Calculated properties

monoclinic K2I3Br [C2/m]; DFT-HSE06; theoretical band gap: 2.8 eV